Simulation summary

With r²SCAN+rVV10, we obtain for TlCu(SeO4)(OH) [P21/m, monoclinic] (remark: without LO-TO splitting) a highest zone-center phonon of 3641 cm-1.